## Cu2O(100) surface bearing 5.6 bridging OH groups per nm², representing the native oxide of copper, reaction HfCl4 → HfCl3* + Cl* at a full inhibitor layer of (dimethylamino)trimethylsilane (bound by SiMe3(NMe2) + H* → SiC3H9* + C2H7N; 2.8 per nm²), 1.43 nm² cell
optB88-vdW//r2SCAN+rVV10 results
remark: not checked against measurements; a product has no bond to the surface, and might desorb; a surface atom is drawn up, over an unknown barrier
reaction energy (from the separated reactants to the adsorbed products): -1.06 eV

## the reaction CH3N(CH)CH3* → CH3N(C)CH3* + H* on Al/Co-terminated CoAl(110)
RPBE//rev-vdW-DF2 results
remark: not checked against measurements
reaction energy (each species adsorbed separately): -1.29 eV

## Si(111), with one H on each top Si atom, etch step (*Si)SiF3 + H(g) → *Si• + SiHF3(g) (H• breaking the last Si-Si back bond), 1.15 nm² cell
rev-vdW-DF2//r2SCAN+rVV10 results
remark: not checked against measurements
reaction energy (from the separated reactants to the separated products): -1.12 eV
reaction energy (from the separated reactants to the adsorbed products, before desorption): -1.32 eV
desorption energy of the gaseous product: 0.20 eV

## the reaction CHICO* → CICO* + H* on Ru(0001)
optB88-vdW//rev-vdW-DF2 results
remark: not checked against measurements
reaction energy (each species adsorbed separately): 3.30 eV

## reaction HI* + O* → OH* + I* on Al-terminated γ-TiAl(110)
rev-vdW-DF2 results
remark: not checked against measurements
reaction energy (each species adsorbed separately): -0.37 eV

## H-containing amorphous SiOCN (11 at.% H, simulated as Si40O40N18C10H14), reaction Si-C + NH3 → Si-NH2 + H-C of one molecule with one Si-C bond, at one 1.84 Å bond picked as typical, with the attacked Si bonded to 1 O and 3 C, and the leaving C to 2 H and 2 Si at angles of 105°, 109° and 114° to the bond
rev-vdW-DF2 on r2SCAN+rVV10 geometries results
remark: the same calculation in r2SCAN+rVV10 missed its lab check on reaction energies; the glass is a bond-switching model
reaction energy (from the free gas and the empty glass, negative if favourable): 0.48 eV

## hydrogenated a-Si containing 10 atomic percent hydrogen (represented by H12Si108), reaction Si-H + HF → Si-F + H2 of one molecule with one Si-H bond, at one 1.49 Å bond picked for a low transition state, with the attacked Si bonded to H at 1.49, H at 1.49, Si at 2.30 and Si at 2.30 Å, and the leaving H to Si at 1.49 Å, the 1st of 2 such
r2SCAN on r2SCAN+rVV10 geometries results
remark: the same calculation in r2SCAN+rVV10 missed its lab check on reaction energies; a learned potential made the glass; some cells of the glass have a lower form
reaction energy (from the free gas and the empty glass, with the by-product removed to the gas, negative if favourable): -0.98 eV

## reaction CoCp(CO)* → Co(Cp)* + CO* on Co(0001)
r2SCAN+rVV10//rev-vdW-DF2 results
remark: this method puts whole depositions too far uphill
reaction energy (each species adsorbed separately): 0.20 eV

## otherwise H-covered 4H-SiC(000-1), reaction SiH2Cl* + H* → SiH2* + HCl(g) (elimination from an adsorbed fragment; the group's Cl leaves with the other site's H, and its Si atom bonds to that site) at two neighbouring top atoms (C-SiH2Cl and C-H), 0.98 nm² cell
rev-vdW-DF2//r2SCAN+rVV10 results
remark: not checked against measurements
reaction energy (to the separated products): 2.73 eV
reaction energy (to the adsorbed products, before desorption): 2.43 eV
desorption energy of the gaseous product: 0.30 eV

## unfunctionalized a-InGaZnO4, reaction HfCl3* → HfCl2* + Cl* (further dissociation; following HfCl4 → HfCl3* + Cl*; the grafted Hf is bonded to three O of the surface), 1.16 nm² cell
HSE06-D3(BJ)//r2SCAN+rVV10 results
remark: not checked against measurements; one patch of a glass that a learned potential made
reaction energy (to the product, at the best site found): -0.28 eV

## reaction CH3C(CH3)NC(CH3)NC(CH2)CH2* + O* → CH3C(CH2)NC(CH3)NC(CH2)CH2* + OH* on the Cu(111) surface
rev-vdW-DF2 results
remark: not checked against measurements
reaction energy (each species adsorbed separately): -0.50 eV

## bare W(110), reaction CF3C2H4SH → C3H4F3S* + H* (by S-H scission), 1.13 nm² cell
RPBE//r2SCAN+rVV10 results
remark: not checked against measurements
reaction energy (from the separated reactants to the adsorbed products): -2.22 eV

## elementary step CH2CH* + * → CH2* + CH* on Si-terminated NiSi2(111)
rev-vdW-DF2 results
remark: not checked against measurements
reaction energy (each species adsorbed separately): 1.00 eV

## bare β-Si3N4(10-10), etch step Cl2(g) → Cl (on 1 N) + Cl (on 1 Si), with the surface's N-Si parted (Cl2 breaking its Cl-Cl bond), 1.32 nm² cell
r2SCAN+rVV10 results
remark: not checked against measurements
reaction energy (from the separated reactants to the product): -4.05 eV

## InF3(01-12) surface, ligand transfer F* + Sn(acac)2 → acac* + SnF(acac), which hands acac to a top In atom (originally bonded to 6 F), 1.17 nm² cell
rev-vdW-DF2//r2SCAN+rVV10 results
remark: not checked against measurements
reaction energy (from the separated reactants to the separated products): -0.58 eV

## reaction star-C4* → CCC* + C* on Si-terminated PtSi(011) (axes b < a < c), star-C4: three bare carbon atoms around a fourth
r2SCAN+rVV10//rev-vdW-DF2 results
remark: not checked against measurements; the surface itself rearranges
reaction energy (each species adsorbed separately): -0.86 eV

## acac ligand transfer from adsorbed Rh(acac)2 to the Rh(111) surface leaving adsorbed Rh(acac), acac: acetylacetonate
RPBE//rev-vdW-DF2 results
remark: this method puts whole depositions too far uphill
reaction energy (each species adsorbed separately): 0.25 eV

## bond scission of adsorbed SiH2I that gives SiH2* and I* on molybdenum (110)
RPBE//rev-vdW-DF2 results
remark: not checked against measurements
reaction energy (each species adsorbed separately): -1.20 eV

## the reaction Nb(N(CH3)2)2* → Nb(CH3NCH2)(N(CH3)2)* + H* on Si-terminated NbSi2(10-12)
RPBE//rev-vdW-DF2 results
remark: this method puts whole depositions too far uphill
reaction energy (each species adsorbed separately): 0.11 eV

## step acac + O → CH3C(O)CC(CH3)O + OH with all species adsorbed on iridium (111), acac: acetylacetonate
r2SCAN+rVV10//rev-vdW-DF2 results
remark: not checked against measurements
reaction energy (each species adsorbed separately): -0.19 eV

## amorphous SiO2 with a surface F density of 4.1 nm⁻², reaction F* + HfCp(NMe2)3 → NMe2* + Hf(C5H5)F(NMe2)2 (HfCp(NMe2)3 = (cyclopentadienyl)tris(dimethylamido)hafnium), 1.45 nm² cell
rev-vdW-DF2//r2SCAN+rVV10 results
remark: not checked against measurements; one patch of a glass that a learned potential made; the slab has a lower form
reaction energy (from the separated reactants to the adsorbed products): -1.14 eV
reaction energy (from the separated reactants to the separated products): -0.62 eV
desorption energy of the gaseous product: 0.52 eV

## formation of HN(CH3)2* and Ti(NH2)* from Ti(N(CH3)2)(NH2)* and H* on the N/Ti-terminated (100) facet of TiN
optB88-vdW//rev-vdW-DF2 results
remark: this method puts whole depositions too far uphill
reaction energy (each species adsorbed separately): 1.19 eV

## amorphous MoO3 with an OH density of 4.1 nm⁻², as a model of native Mo oxide, reaction O-H* + Hf(NMe2)4 → O-Hf(NMe2)3* + HNMe2 (Hf(NMe2)4 = tetrakis(dimethylamido)hafnium), 1.46 nm² cell
HSE06-D3(BJ)//r2SCAN+rVV10 results
remark: not checked against measurements; a structure isn't fully relaxed; its electronic state is in doubt; one patch of a glass that a learned potential made; the path was followed in a higher electronic state
reaction energy (from the separated reactants to the adsorbed products): -3.17 eV
desorption energy of the gaseous product: 1.31 eV

## reaction Al(EtCp)I* → AlI* + (EtCp)* on Al/Ni-terminated NiAl(110)
r2SCAN+rVV10//rev-vdW-DF2 results
remark: this method puts whole depositions too far uphill
reaction energy (each species adsorbed separately): 0.09 eV

## reaction MoCp(NH)* + H* → Mo(NH)* + CpH* on Mo/N-terminated β-Mo2N(001)
optB88-vdW//rev-vdW-DF2 results
remark: this method puts whole depositions too far uphill; the program warned about an electronic state
reaction energy (each species adsorbed separately): 1.17 eV

## formation of Ta(NH2)* and (CH3)3CN* from Ta((CH3)3CN)(NH2)* on the N-terminated (10-11) facet of ε-phase TaN
optB88-vdW//rev-vdW-DF2 results
remark: this method puts whole depositions too far uphill
reaction energy (each species adsorbed separately): 0.27 eV

## Ge(111) surface with each topmost Ge atom bonded to one H atom, etch step (*Ge)GeF3 + HF(g) → *GeH + GeF4(g) (HF breaking the last Ge-Ge back bond; once the site has reacted with 2 HF), 1.25 nm² cell
HSE06-D3(BJ)//r2SCAN+rVV10 with a ωB97M-V cluster correction results
remark: not checked against measurements; may include the relief of strain in an etched pit; other bonds change too
reaction energy (from the separated reactants to the adsorbed products, before desorption): 0.96 eV

## the reaction CH3C(CH2)NCH* → CH3C(CH)NCH* + H* on Si-terminated CoSi2(111)
rev-vdW-DF2 results
remark: not checked against measurements
reaction energy (each species adsorbed separately): -0.21 eV

## reaction Al(iPr-amd)(CH3)* → Al(CH3)* + iPr-amd* on Al-terminated θ-CuAl2(001), iPr-amd: N,N'-diisopropylacetamidinate
rev-vdW-DF2 results
remark: this method puts whole depositions too far uphill
reaction energy (each species adsorbed separately): 0.04 eV

## IrO2 (110) surface, no adsorbates, etch step CH3Cl(g) → CH3 (on 1 Ir) + Cl (on 1 Ir) (CH3Cl breaking its C-Cl bond), 1.20 nm² cell
rev-vdW-DF2//r2SCAN+rVV10 results
remark: not checked against measurements; its electronic state is in doubt
reaction energy (from the separated reactants to the product): -2.33 eV

## the reaction CH3NH* → CH3N* + H* on Si-terminated C54-TiSi2(111)
rev-vdW-DF2 results
remark: not checked against measurements
reaction energy (each species adsorbed separately): -0.06 eV

## Si0.5Ge0.5(100)-(2×1) with one H per dimer atom, etch step (*Si)2(*SiH)GeH + H(g) → (*Si)(*SiH)GeH2 + *Si• (H• breaking the Ge-Si back bond, from the Ge side), at a site where one Ge atom starts bonded to H at 1.54, Si at 2.40, Si at 2.41, Si at 2.44 Å, 1.22 nm² cell
HSE06-D3(BJ)//r2SCAN+rVV10 with a CCSD(T) cluster correction results
remark: not checked against measurements; one random arrangement of the alloy
reaction energy (from the separated reactants to the product): -0.78 eV